rev-vdW-DF2 gives Al(C2H5)2Cp adsorbed on Al/Ru-terminated RuAl(110) (remark: an adsorbate's ring lies on the surface, and has nearly left its metal) a shortest bond from adsorbate Al to surface Ru of 2.48 Å, a shortest bond from adsorbate Al to surface Al of 2.59 Å, a shortest bond from adsorbate C to surface Ru of 2.24 Å, a longest Al-C bond length within the adsorbate of 2.17 Å, a C-H bond length within the adsorbate of 1.15 Å and a longest C-C bond length within the adsorbate of 1.53 Å.

HSE06 on r2SCAN geometries gives an O atom (bonded to 2 In and 1 Ga; 3.27 Å from the defect) at an O vacancy (charge +2; the missing O was bonded to 3 Ga; nearest metals Ga at 2.2 Å, Ga at 2.3 Å, Ga at 2.3 Å, Ga at 3.4 Å and In at 3.4 Å) in amorphous InGaO_x (In/Ga = 1/5) (remark: such values missed their lab check; a learned potential made the glass; the sign means little, as η is near 1) a quadrupole coupling C_Q of ¹⁷O of 5.57 MHz.

HISS predicts that C on O's site with added H near the interface of amorphous HfO2 on amorphous InGa3Zn2O8 (1.9 Å into the amorphous InGa3Zn2O8 from interface 1) (remark: one site in one model; includes a wider rearrangement of the stack; a lower state of another sort isn't counted; its depth differs with its charge; not checked against measurements) has a binding energy (positive if bound) relative to a free H atom (charge +3 before and after) of 2.57 eV.

rev-vdW-DF2 gives the band of the Hf-O stretch of O bonded to Hf and Zr (mixed with the Zr-O stretch of O bonded to Hf and Zr; one mode per cell) at the reacting site after the step Zr-O-H* + HfCl4 → Zr-O-HfCl3* + HCl (earlier: ZrCl4 binds at O-H and loses Cl as HCl, then H2O replaces the grafted group's Cl with OH, releasing HCl (three times)) on α-cristobalite SiO2(101) surface with 4.9 single silanol groups per nm² (cell covering 1.6 square nanometres) (remark: such values missed their lab check in r2SCAN+rVV10; the product may have lower forms; less sure, as it couples to atoms that were held) a harmonic wavenumber of 606 cm-1.

HSE06 hybrid DFT gives the B_{Si}-Mg_{Si} associate in beta-silicon nitride (charge 0, spin 1/2, about C1 symmetry, nucleus: B with 3 N at 1.48 to 1.50 Å, part of the defect, 2.75 Å from the atom with the most spin) (remark: in a test radical the isotropic part was over 25% off the all-electron value) an isotropic ¹¹B hyperfine coupling a of 0.04 MHz and an axial ¹¹B hyperfine coupling b (A∥ = a + 2b) of 0.82 MHz.

r2SCAN+rVV10 predicts that one Ar atom in amorphous SiOₓ with x = 1.5 (modelled as Si44O66) (at one cell's bottleneck, in a ring of 6 Si and 6 O atoms, centred 1.95 Å from the nearest atom of the undisturbed glass, closest contact Ar to O 2.48 Å) (remark: not checked against measurements; the glass is a bond-switching model) has a barrier to permeation (highest point of the easiest path through the glass, relative to the free gas) of 2.11 eV, a barrier to diffusion (highest point of the easiest path through the glass, relative to the lowest site) of 2.42 eV and a zero-point correction to the barrier to permeation of 0.03 eV.

TASK on r2SCAN geometries gives AlAs:Zn (F-43m, N_Zn = 6.8×10²⁰ cm⁻³, 3.12% of Al sites) (periodic dopants in charge state q = 0, undoped lattice parameters from r2SCAN, w/o SOC) (remark: not checked against measurements) a band velocity relative to the undoped band's (corrected for the array's band folding, at the Fermi surface) of 0.99, a spectral weight kept by the unfolded band (at the Fermi surface) of 82 %, a share of the band on Zn (at the Fermi surface) of 4.5 % and a share of the band on the replaced atom before doping (at the Fermi surface) of 0.5 %.

RPBE//rev-vdW-DF2 predicts that MoF6 adsorbed on Mo(321) precovered with 7.2 CO per nm² (1.11 nm² cell) (remark: the same calculation in rev-vdW-DF2 missed its lab check on clean surfaces; the layer rearranges into a higher form than its reference, and a lower one may exist; an adsorbed state may be short-lived) has an adsorption energy (negative if bound) of -0.64 eV.